Calculated properties

formula  space group  functional  result
Ca₄ZnCoSi₄O₁₄  P4̄  r2SCAN+U  principal component of the electric field gradient at the calcium site -2.85 ×10²¹ V/m²; η of the EFG at Ca 0.46; abs(CQ) for Ca 2.81 MHz; highest Ca NQR frequency 0.590 MHz; principal component of the electric field gradient at the zinc site 1.14 ×10²¹ V/m²; η of the EFG at Zn 0.00
MnSb₂H₄F₁₆  P1̄  r2SCAN+U+rVV10  opposite-spin valence band edge below the VBM 2.35 eV; absolute difference between majority- and minority-spin CBM energies 0.07 eV
In₂TeS₂  I4₁md  r2SCAN+rVV10  electron DOS effective mass 0.24 m_e; effective density of states in the conduction band at 300 K 2.9e+18 per cm³; splitting between the lowest and second-lowest conduction bands 0.55 eV; hole effective mass 3.7 m_e; valence band DOS mass 8.9 m_e; effective density of states in the valence band at 300 K 6.6e+20 per cm³
Ni₂Sn₂Sb  P2₁/m  r2SCAN meta-GGA  hyperbolic spectral bandwidth Δ(ħω) 0.00 eV; average interband contribution to Im(ε) in the 800–2500 nm range 47